Task: estimate the PET-OMat-S (machine-learned potential) result for Al3Cu3Pt4 in P3m1, #156.
Answer: bulk elastic modulus 148 GPa

Q: What does PET-OMAD-S (machine-learned potential) give for CsLaSTe in P1, #1?
A: The bulk elastic modulus is 28 GPa.